Computed values

pristine Ir(111), band of the antisymmetric Ru-C stretch of CH bonded to two C and Ru (the lower in wavenumber of 2 such; one mode per cell) at the reacting site after the step Ru(EtCp)2 → C14H17Ru* + H* (Ru(EtCp)2 dissociates at a C-H bond of an ethyl's CH3), simulation cell of 1.0 nm²
functional: r2SCAN+rVV10
remark: such values missed their lab check in r2SCAN+rVV10; the product may have lower forms
harmonic normal-mode frequency: 382 1/cm
harmonic freq. (deuterated, H → D): 357 1/cm

Ge–Se bond scission in GeH2(OH)-SeGeH3, a molecular model of GeSe, via acidic hydrolysis with H3O⁺ in water, associative attack at 1 molar etchant, with 3 more water molecules included explicitly
functional: ωB97M-V/C-PCM//B3LYP-D4
remark: this method missed its lab check; probably too high, as the hydronium must stay beside the bond
free energy of the pre-reaction complex with respect to the isolated reactants at 25 °C: 35.7 kJ/mol
ΔG(TS1) relative to reactants at infinite separation, 4 H transfers, 25 °C: 128.5 kJ/mol
Gibbs free energy change from the isolated reactants to the first intermediate, in which the bond remains intact, at 25 °C: 121.6 kJ/mol
relative Gibbs energy of the adduct INT2 (25 °C, separated reactants as zero): 89.4 kJ/mol
ΔG of the product complex vs. separated reactants (25 °C): 74.7 kJ/mol

EtSH adsorbed on Ge(111), with one Cl on each top Ge atom, not dissociated, surface concentration 0.80E14 cm-2
functional: r2SCAN+rVV10
remark: not checked against measurements
adsorption energy, defined as E(adsorbate/surface) − E(surface) − E(free adsorbate): -0.26 eV

amorphous In-Ga-Zn-O (In:Ga:Zn = 2:3:1), Ga atom (bonded to 4 O; 3.98 Å from the defect) at an O vacancy (charge 0; the missing O was bonded to 2 In and 2 Ga; nearest metals Ga at 1.6 Å, In at 2.0 Å, In at 2.2 Å, Ga at 2.2 Å and Zn at 3.5 Å)
functional: r²SCAN
remark: such values missed their lab check; a learned potential made the glass
C_Q(⁷¹Ga): 19.5 MHz
η (EFG): 0.52

gaseous Ti(CH2Ph)Cl3, name: (benzyl)trichlorotitanium
functional: G0W0@ωB97X-D3(BJ)//ωB97X-D3(BJ)
remark: not checked against measurements
binding energy of occupied level 19 counted down from the HOMO, degenerate levels counted once: 23.8 eV
binding energy of occupied level 20 counted down from the HOMO, degenerate levels counted once: 24.4 eV
binding energy of occupied level 21 counted down from the HOMO, degenerate levels counted once: 24.5 eV
binding energy of occupied level 22 counted down from the HOMO, degenerate levels counted once: 26.8 eV

amorphous In-Zn oxide (In:Zn = 1:3), Zn atom (bonded to 5 O at 1.93 to 2.41 Å), defect-free, quenched sample 6
functional: LAK on r2SCAN geometries
remark: such values missed their lab check; a learned potential made the glass
nuclear quadrupole coupling constant C_Q of ⁶⁷Zn: -25.8 MHz

clean Cu2O(111) surface, C atom (in C5HF6O2; bonded to H and 2 C) of reacted hexafluoroacetylacetone (enol) (split into C5HF6O2 (on Cu) and H (on O)), coverage 0.81 × 10¹⁴ cm⁻²
functional: r2SCAN ΔSCF on r2SCAN+rVV10 geometries
remark: its lab check passed, but had no case like this; another termination may be more stable; the surface is metastable, as it has a lower form; includes a rearrangement of the slab; other products may be lower; less sure, as electrons probably drifted into a level that the hole pulls down
E_B(C 1s) (adsorbate-free surface E_vac = 0, calibrated to one experimental line): 289.68 eV

fluorite PtAl2(110) with 16.2 O atoms per nm², deposited at random and annealed, averaged over 2 configurations, surface cell area 148 Å²
functional: r²SCAN
remark: not checked against measurements
k∥-conserving fraction of electron reflection: 0.29
share of reflected electrons that change band: 0.53

bare GaSb(110), etch step *SbH + HF(g) → F (on 1 Ga) + *SbH-H (HF splitting its H-F bond; once the site has reacted with 1 HF), 1.58 nm² cell
functional: transition-state theory on RPBE//r2SCAN+rVV10
remark: not checked against measurements
log₁₀ of the barrier-crossing rate (s⁻¹ per free site) from the gas phase at 25 °C and 1 Torr: -5.3
log₁₀ of the barrier-crossing rate (s⁻¹ per free site) from the gas phase at 250 °C and 1 Torr: -1.8
log₁₀ of the barrier-crossing rate (s⁻¹ per free site) from the gas phase at 600 °C and 1 Torr: 0.2
base-10 logarithm of the first-order rate constant in s⁻¹ for reaction of the adsorbed reactant at 25 °C: 1.3
base-10 logarithm of the first-order rate constant in s⁻¹ for reaction of the adsorbed reactant at 250 °C: 6.4

clean platinum (111) surface, ordered monolayer of the phosphonic acid C4H11O3P (R-PO(OH)2 → RPO3* + H2, R = butyl), grafting density 3.75 molecules/nm², 1 per simulation cell
functional: rev-vdW-DF2
remark: this kind of calculation missed its lab check; such changes were mostly too negative
Φ_coated − Φ_uncoated: -1.43 eV

gas-phase protolysis Si(CH3)3(N(CH3)2) + CH3C(O)OH → Si(CH3)2(N(CH3)2)(OC(CH3)(O)) + CH4
functional: transition-state theory with Eckart tunneling on r2SCAN-D4//ωB97X-D3(BJ)
remark: the same calculation in ωB97M-V missed its lab check on rates
log₁₀ of the second-order rate constant (cm³ molecule⁻¹ s⁻¹) in the infinite-pressure limit at 100 °C: -34.9
log₁₀ of the second-order rate constant (cm³ molecule⁻¹ s⁻¹) in the infinite-pressure limit at 200 °C: -31.1
log₁₀ of the second-order rate constant (cm³ molecule⁻¹ s⁻¹) in the infinite-pressure limit at 300 °C: -28.5
log₁₀ of the second-order rate constant (cm³ molecule⁻¹ s⁻¹) in the infinite-pressure limit at 400 °C: -26.6

cubic rocksalt (B1) GaN with magnesium and molybdenum substituting 25% and 8.33% of the cations, respectively, zero external stress, random alloy modelled by one Ga32Mg12Mo4N48 SQS
functional: r²SCAN
remark: not checked against measurements
a-axis lattice parameter: 4.276 Å

the gas-phase ligand exchange MoBr4 + SiH(CH3)3 → MoHBr3 + SiBr(CH3)3
functional: PW6B95-D3(BJ)//ωB97X-D3(BJ)
remark: not checked against measurements
enthalpy barrier at 298 K with respect to the free reactants on the triplet potential energy surface: 58.3 kJ/mol

β-Si3N4(0001) with 6.0 NH2 and 6.0 NH per nm², N atom (in Cl3H5HfN3Ti; bonded to 2 H, Ti and Hf) of the adsorbed product of the step Hf-N-H* + TiCl4 → Hf-N-TiCl3* + HCl (earlier: HfCl4 binds at N-H and loses Cl as HCl, then NH3 replaces the grafted group's Cl with NH2, releasing HCl (three times)), coverage 0.67 per nm²
functional: r2SCAN ΔSCF on r2SCAN+rVV10 geometries
remark: its lab check passed, but had no case like this; the product may have lower forms
E_B(N 1s) (adsorbate-free surface E_vac = 0, calibrated to one experimental line): 401.54 eV
ΔE_B(N 1s) relative to the substrate line: 1.12 eV
N 1s initial-state shift vs. the substrate line: 0.62 eV
final-state contribution to the N 1s core-level shift relative to the substrate peak: 0.50 eV

the aqueous oxidation of the Si-Si bond of SiF3-SiH(SiH3)2 (a cluster model of silicon) by H2O2, 3 further explicit waters, etchant at 1 mol/L, multistep oxidation
functional: PBE0-D3(BJ)/SMD//B3LYP-D4
remark: this method missed its lab check
free energy of the pre-reaction complex with respect to the isolated reactants at 25 °C: 33.9 kJ/mol
first transition-state free energy with respect to infinitely separated reactants (silicon–oxygen bond formation and hydrogen transfer, 25 °C): 35.4 kJ/mol
Gibbs free energy change for forming the intermediate adduct from the separated reactants at 25 °C: 27.5 kJ/mol
TS2 free energy relative to the sum of the isolated reactants (Si-O forms as Si-Si and O-O break with H transfer, T = 25 °C): 45.3 kJ/mol
ΔG of the product complex vs. separated reactants (25 °C): -481.4 kJ/mol

α-quartz GeO2 (P3121), F on O's site, net spin 0 μB at charge +1 and 1 μB at charge 0
functional: DD-r2SCAN
remark: one charge is never the lowest (negative U); such values missed their lab check
vertical electron photoionization energy of the defect in charge state 0: 4.58 eV
vertical emission energy for radiative hole capture at charge state 0: 3.25 eV

O3* → O2* + O* on Rh(211) already carrying 2.8 × 10¹⁴ CH2CHCH2/cm², A = 1.07 nm²
functional: harmonic transition-state theory on r2SCAN+rVV10//rev-vdW-DF2
remark: the same calculation in rev-vdW-DF2 missed its lab check on clean surfaces' barriers; an adsorbed state may be short-lived; it may split as it lands; the layer rearranges into a higher form than its reference, and a lower one may exist; no saddle, as the path falls straight to the products; the slab's lower magnetic state isn't used
lg(k_fwd/s⁻¹) at 200 °C: 13.0
lg(k_fwd/s⁻¹) at 300 °C: 13.1
lg(k_fwd/s⁻¹) at 400 °C: 13.1

Pd2Si (P-62m), freestanding 0.55-nm-thick (0001)-oriented thin film, 3-atomic-layer slab, Pd/Si-terminated on both sides with an as-cut spacing of 1.75 Å to the next Pd/Si layer, transport along [1-100] at 300 K
functional: RPBE on rescaled r2SCAN geometries
remark: not checked against measurements
ballistic conductance divided by width (G_b/W): 5.50 G₀/nm
ballistic conductance per unit area: 0.771 ×10¹⁵ S/m²
ballistic G/A as a fraction of the bulk value: 2.18
CRTA conductivity divided by the bulk value at identical τ: 1.47

polar orthorhombic (Pca21) Hf0.5Zr0.5O2 with La on 3.12% of the cation sites and H on 1.56% of the anion sites, σ = 0, Zr16Hf15LaO63H SQS (one configuration), monodomain, direction 1 = longest axis, direction 3 = +P defined from the fluorite structure
functional: HSE
remark: not checked against measurements
C11: 349 GPa
C22: 401 GPa
C33: 392 GPa
C23: 131 GPa
C13: 101 GPa
C12: 136 GPa

Pca2₁ HfO2 with La on 6.25% and W on 3.12% of the cation sites, σ = 0, Hf29La2WO64 SQS (one configuration), monodomain, direction 1 = longest axis, direction 3 = +P defined from the fluorite structure
functional: HSE
remark: not checked against measurements
C44: 91 GPa
C55: 74 GPa
C66: 116 GPa

Ni at the Σ5 (210)[001] symmetric tilt grain boundary in bcc Mo, substituting for Mo, 1.13 solute atoms per nm²
functional: PBEsol + Landauer transport
remark: the same calculation in r2SCAN missed its lab check on pure metals' clean boundaries; may not be converged
Δγ_GB (specific resistance change from the clean GB): -0.040 fΩ m²
specific resistance (resistance × area): 0.868 fΩ m²
⟨R⟩, average electron reflection probability: 52.1 %
areal Landauer conductance: 0.6000 ×10¹⁵ S/m²

Ge-doped Zn2SnO4 (P4122), 12.5% Ge_Sn, 1.5×10²¹ cm⁻³, regularly spaced neutral dopants, constrained to the pristine r2SCAN cell, no SO coupling
functional: HSE06 on r2SCAN geometries
remark: not checked against measurements
number of delocalized host-band carriers per dopant atom: 0.00
calculated undoped band-gap energy E_g0: 3.226 eV
calculated E_g between filled and empty bands (doped supercell, sampled k-points): 3.163 eV

clean InP(110) surface, etch step CF4(g) → CF3 (on 1 P) + F (on 1 In) (CF4 breaking its C-F bond), cell area 1.47 nm²
functional: transition-state theory on HSE06-D3(BJ)//r2SCAN+rVV10
remark: not checked against measurements
log10 r (r in s⁻¹ per free site) from the gas phase at 1 Torr, 25 °C: -42.0
log10 r (r in s⁻¹ per free site) from the gas phase at 1 Torr, 250 °C: -22.7
log10 r (r in s⁻¹ per free site) from the gas phase at 1 Torr, 600 °C: -12.2
log10 of the first-order rate constant in s⁻¹ for reaction of the adsorbed reactant at 25 °C: -34.7
log10 of the first-order rate constant in s⁻¹ for reaction of the adsorbed reactant at 250 °C: -14.5

O-site N with added H close to the a-Al2O3/a-InGa3Zn2O8 interface, d_int = 2.5 Å (in a-InGa3Zn2O8, from interface #1)
functional: HSE
remark: one site in one model; the passivant doesn't stay bonded at the defect; this method missed its lab check
isotropic 14N hyperfine parameter at the most spin-polarized atom in charge state +1: 31.9 MHz

Mg-substituted polar orthorhombic Hf0.5Zr0.5O2 with Mg on 3.12% of cation sites and 1.56% of the O sites vacant to compensate it, in-plane cell vectors of the polar phase's (001) plane scaled by +1% biaxial strain, own orientation of lowest energy, one special quasi-random Zr16Hf15MgO63 cell
functional: r²SCAN
remark: not checked against measurements
relative energy with respect to the ferroelectric Pca2_1 film: -5.5 meV per formula unit

GaAs (F-43m), interstitial O at the As core of the 60° perfect dislocation, Burgers vector 1/2⟨110⟩, line along ⟨110⟩, glide plane (111), core structure: glide set, with a 5/7 ring and a single period, one defect per 16.0 Å of line
functional: HSE06 on r2SCAN geometries
remark: the same calculation in r2SCAN missed its lab check in Si
segregation energy to the dislocation with E_F at VBM + 0.17 eV, sign chosen so that positive means attraction: 2.07 eV
segregation energy to the dislocation with E_F at VBM + 1.08 eV, sign chosen so that positive means attraction: 1.07 eV

alpha-quartz SiO2, aluminum at the silicon position neighboring the sodium interstitial, charge +1, spin 1/2, about C1 symmetry, nucleus: Al with 4 O at 1.68 to 1.81 Å, part of the defect, 1.81 Å from the atom with the most spin
functional: DD-PBE0 on HSE06 geometries
remark: HSE06, which gave the structure, may spread the hole too far; the isotropic part lacks core polarization
isotropic ²⁷Al HFCC: -30.4 MHz
²⁷Al dipolar hyperfine coupling b (A_∥ = a_iso + 2b): 0.98 MHz

amorphous In-Ga-Zn-O (In:Ga:Zn = 2:2:1), random O atom, pristine structure
functional: r2SCAN with a full core hole
remark: such values missed their lab check; a learned potential made the glass
mean O K-edge absorption threshold energy over the 4 sites coordinated to 3 In and 1 Ga (defined at 0.25 Mb, 1 eV broadening, energy axis calibrated on the measured ZnO peak): 531.79 eV
mean O K-edge absorption threshold energy over the 6 sites coordinated to 3 In and 1 Zn (defined at 0.25 Mb, 1 eV broadening, energy axis calibrated on the measured ZnO peak): 531.83 eV
mean O K-edge absorption threshold energy over the 13 sites coordinated to 1 In and 2 Ga (defined at 0.25 Mb, 1 eV broadening, energy axis calibrated on the measured ZnO peak): 532.38 eV
O K-edge onset for O bonded to 1 In + 2 Ga + 1 Zn (σ = 0.25 Mb, 1 eV broadening, calibrated to expt. ZnO peak, avg. of 3 sites): 532.45 eV
O K-edge onset for O bonded to 1 In + 1 Ga + 1 Zn (σ = 0.25 Mb, 1 eV broadening, calibrated to expt. ZnO peak, avg. of 8 sites): 531.76 eV
O K-edge onset for O bonded to 1 In + 1 Ga + 2 Zn (σ = 0.25 Mb, 1 eV broadening, calibrated to expt. ZnO peak, avg. of 3 sites): 532.47 eV

fluorinated α-Al2O3(0001), with 10.2 F per nm², ligand transfer F* + SiCl(CH3)3 → Cl* + SiF(CH3)3, which hands Cl to a top Al atom (originally bonded to 2 O and 2 F), 1.37 nm² cell
functional: r2SCAN+rVV10
remark: the starting site has a lower form
equilibrium length of the newly formed Cl-Al bond in the optimized product structure: 2.06 Å

gaseous [GaF3]2, name: gallium trifluoride dimer
functional: binary-encounter-Bethe (BEB) theory on G0W0 levels//ωB97X-D3(BJ)
remark: not checked against measurements
electron-impact ionization rate constant (Maxwellian EEDF, T_e = 2 eV): 2.2e-17 m³/s
electron-impact ionization rate constant (Maxwellian EEDF, T_e = 3 eV): 4.3e-16 m³/s
electron-impact ionization rate constant (Maxwellian EEDF, T_e = 5 eV): 5.3e-15 m³/s
electron-impact ionization rate constant (Maxwellian EEDF, T_e = 10 eV): 4.5e-14 m³/s

hydroxylated monoclinic HfO2(-111), with 2.3 terminal OH and 2.3 bridging OH per nm², band of the Hf-O stretch of O bonded to Hf and Si (mixed with the antisymmetric Hf-O stretch of O bonded to three Hf and Si; one mode per cell) at the reacting site after the step O-H* + Si2Cl6 → O-Si(SiCl3)Cl2* + HCl (SiCl3 = trichlorosilyl), 1.3 nm² cell
functional: r2SCAN+rVV10
remark: the product may have lower forms
mean bond distance of the stretching bonds: 2.049 Å
Cartesian spring constant between the bonded atoms along the internuclear axis: 9.8 eV/Å²
fraction of the band's vibrational character from the assigned motion: 56 %

4H-SiC (P63mc), interstitial O, net spin 1 μB at charge -1 and 0 μB at charge -2, in a metastable form at charge -1
functional: r2SCAN + one-dimensional multiphonon theory with HSE06 coupling
remark: one charge is never the lowest (negative U); from an extrapolated curve; near or past the s-wave limit, so it only shows fast capture; such values missed their lab check badly, and real capture can be far faster
direct multiphonon-emission cross section for valence-band hole capture at 300 K, q = -2: 5.3e-13 cm²